First-principles data

tetragonal (P42/nmc) Hf0.5Zr0.5O2 with Ge on 6.25% of the cation sites, clamped to the polar phase's (111) plane at +3% biaxial strain, in its own lowest orientation, one quasi-random Hf15Zr15Ge2O64 cell by LDA (remark: the same calculation in r2SCAN+rVV10 missed its lab check; the tetragonal cell is distorted, and is tetragonal only on average) -> mean strain-clamped static permittivity, electronic plus ionic 31.7, clamped out-of-plane static dielectric constant, with the fourfold axis tilted about 55° from the normal 26.8, lowest principal static dielectric constant at constant strain 21.0, middle principal static relative permittivity at fixed strain 29.7, largest principal static relative permittivity ε^S 44.4
Si₂₈B₂₄N₅₄C₈H₁₀ model of amorphous SiBCN with 8 at.% hydrogen, one He atom, lowest-energy interstitial site of one cell, centre 3.08 Å from the nearest pristine host atom, shortest contact with the host He···H 3.08 Å by PBE0-D3(BJ) on r2SCAN+rVV10 geometries (remark: not checked against measurements; the glass is a bond-switching model) -> energy of solution from the gas phase (negative if energetically favourable) -0.05 eV
amorphous indium-zinc oxide (1:3 In:Zn), O atom (bonded to 2 In and 2 Zn at 1.91 to 2.33 Å), pristine structure from quench run 3 by HSE06 on r2SCAN geometries (remark: such values missed their lab check; a learned potential made the glass) -> ¹⁷O NMR quadrupolar coupling parameter C_Q -2.81 MHz
substrate-free ZrO₂ film 2 cation layers thick, cut parallel to the (100) plane of the cubic Fm-3m crystal, adsorbate-free, no symmetry breaking allowed by r2SCAN+rVV10 (remark: not checked against measurements; keeps its phase only while its symmetry is held) -> interlayer spacing between cation layers 1 and 2 (numbered from the surface, averaged over both faces) 2.555 Å
step with initial state CO* and final state C* + O* on Rh (111) by harmonic transition-state theory on optB88-vdW//rev-vdW-DF2 (remark: the same calculation in rev-vdW-DF2 missed its lab check on barriers) -> log₁₀ of the forward rate constant k_f (s⁻¹) at 200 °C -17.3, log₁₀ of the forward rate constant k_f (s⁻¹) at 300 °C -12.2, log₁₀ of the forward rate constant k_f (s⁻¹) at 400 °C -8.5, 300 °C reverse rate constant per site at unit coverages, log10(k/s⁻¹) -2.7, log₁₀ of the surface reaction probability per collision from the gas phase at 300 °C -11.1
α-germanium selenide (space group #62), Zn(Ge) by HSE06 (remark: a charge may not be stable) -> E(2-/0) - E_VBM 1.23 eV, E_CBM - E(2-/0) 0.13 eV
amorphous SiO₂ with 4.1×10¹⁴ OH/cm², reaction O-H* + SiH3(NEt2) → O-SiH3* + HNEt2 (first ligand exchange), A = 1.45 nm² per surface cell by transition-state theory on ωB97M-V//r2SCAN+rVV10 (remark: r2SCAN+rVV10 missed its lab check on barriers; one patch of a glass that a learned potential made; the products lie above the transition state) -> log10(k/s⁻¹) from an intermediate at 100 °C 9.2, log10(k/s⁻¹) from an intermediate at 200 °C 9.8, log10(k/s⁻¹) from an intermediate at 300 °C 10.2, log10(k/s⁻¹) from an intermediate at 400 °C 10.5
SiH3(NMe2) adsorbed on bare Si(100), with buckled dimers (p(2×2)), coverage 0.85 per nm², intact by CCSD(T)-corrected RPA+rSE//r2SCAN+rVV10 (remark: not checked against measurements; at best metastable, as a reacted form is lower in r2SCAN+rVV10) -> E_ads (negative for stable adsorption) -1.82 eV
the gas-phase dissociation Si(NMe2)⁻ → Si⁻ + NMe2 by ωB97M-V//ωB97X-D3(BJ) (remark: not checked against measurements; a ground state's spin is unsure) -> dissociation energy D_0 2.71 eV
an O vacancy in amorphous In-Zn oxide (In:Zn = 1:1), 162-atom sample no. 1 by HISS + transition-state theory with r2SCAN prefactors (remark: a learned potential made the glass; not checked against measurements; corrected for the glass's own relaxation) -> activation energy of the defect's diffusivity at charge +2, 100 to 400 °C 1.30 eV, log10 of the pre-exponential factor of the diffusion coefficient in cm²/s, q = +2, from 100 to 400 °C -0.9
Ni(Me-amd) adsorbed on Al/Ni-terminated NiAl(110) precovered with 4.3 CN per nm², 0.94 nm² cell, Me-amd: N,N'-dimethylacetamidinate by RPBE//rev-vdW-DF2 (remark: the same calculation in rev-vdW-DF2 missed its lab check on clean surfaces; the surface itself rearranges; the search may have missed a lower arrangement of the layer) -> formation energy referenced to solid Ni and gas-phase CH₄, NH₃ and H₂ 5.08 eV, coverage-induced change in adsorption energy from the clean surface (positive if weaker) -0.47 eV
gaseous AlF2(NH2), name: amidodifluoroaluminium by binary-encounter-Bethe (BEB) theory on Hartree-Fock orbitals with an ωB97M-V threshold (remark: not checked against measurements) -> maximum total electron ionization cross section σ_max 6.41 Å², peak position of the electron-impact ionization cross section 98 eV